According to HSE06 on r2SCAN geometries, a Ga atom (bonded to 4 O; 3.46 Å from the defect) at an O vacancy holding two H (charge 0; as two H on metals; the missing O was bonded to 2 In and 1 Zn; nearest metals In at 2.0 Å, In at 2.1 Å, Zn at 2.2 Å, Ga at 2.9 Å and Zn at 3.3 Å) in a-InGaZnO₄ model prepared by cooling at 3 K/ps (remark: such values missed their lab check; a learned potential made the glass) has a ⁷¹Ga quadrupolar coupling constant C_Q of 16.8 MHz.